Computed values

Crystal  Space group  System  Theory  Remark  Electron effective mass [m_e]
In3Al2As2P3  Cm  -  PBE  -  0.07
In4AlAsP3Sb  P1  -  PBEsol  -  0.05
BiSbSTe2  R3m  2D sheet, 1 layer  PBE+D3(BJ)  -  0.10
Ba3ZrSn2O9  P-3m1  -  PBEsol  -  0.33
LaSi2NbO8  I-4m2  -  PBEsol  doubtful  3.53
As2Te3 (arsenic(III) telluride)  C2/m  2D sheet, 1 layer  PBEsol+D3  -  0.10
Y2Al4InGaN8  C2/m  -  r2SCAN  -  0.23
Na4SiGeS5O  Cm  -  r2SCAN  -  0.58
InGaS2  P-3m1  -  LDA  -  0.15
SnGe2N4  I-42d  -  optB88-vdW  -  0.14
beta-V2O5  P21/m  sheet, 1 layer  PBE+D3(BJ)  -  0.69
Cs2Pb2Sn2O7  P-3  -  PBEsol  -  1.02
InGaAl2O6  R3  -  PBE  -  0.30
SnPb3Te4  Pm-3m  -  r2SCAN+rVV10  doubtful: the gap is so narrow that the bands may be inverted  0.09
YScAlN3  P2/m  -  PBEsol  doubtful  0.27
ThSe2S  Pm  -  mBJ  doubtful  0.49
Ba2SrHf2TiO9  Cmmm  -  PBE+U  -  0.73
Sb2S3 (antimony(III) sulfide)  R-3m  -  PBE+D3(BJ)  doubtful: the gap is so narrow that the bands may be inverted  0.17
LiGaSSe  Pmn21  -  PBE  -  0.26
Hf3S4Se2  Cm  2D sheet, 2 layers  vdW-DF-cx  doubtful  0.39
BaSrTiSnO6  Pmmm  -  PBEsol  -  0.40
LaSbO4  Pbcn  -  r2SCAN  -  0.55
ZnCd3Sn2O8  Pm  -  PBE  -  0.15
AlIn3P2As2  Fmm2  -  r2SCAN  -  0.09
Hg2In3GaSe8  C2  -  r2SCAN  -  0.13
Sc2GeSiO7  Cm  -  revPBE  -  2.44
Ba2SrPbF4Cl2I2  Pm  -  PBE+D3(BJ)  doubtful  1.13
Sn2S3Se  Pm  2D sheet, 2 layers  PBE+D3(BJ)  -  0.36
MgZnGeS4  Imma  -  r2SCAN  doubtful: the gap is so narrow that the bands may be inverted  0.57
Bi4SeS4Te  Cm  -  LDA  -  0.17
Ge3Sn3N8  P-6  -  r2SCAN  -  0.18
WMoS2Te2  Cm  2D sheet, 2 layers  rev-vdW-DF2  -  0.51